Calculated properties

Crystal & Space group & System & Theory & Result \\
\hline
orthorhombic FeZn2 & Cmcm & - & PBEsol+SOC & density of states within about 0.2 eV of the Fermi level 0.408 states/eV per atom; largest spin moment on one atom 2.344 μB; largest orbital moment on one atom, in size 0.060 μB \\
Ti4TaMo3Al2 & P4mm & - & r²SCAN & density of states within about 0.2 eV of the Fermi level 0.759 states/eV per atom \\
MgTiZn & P4/nmm & on the lattice of MgHfZn & LDA & density of states within about 0.2 eV of the Fermi level 0.707 states/eV per atom \\
YCuSi & P4/nmm & - & LDA & density of states within about 0.2 eV of the Fermi level 0.402 states/eV per atom \\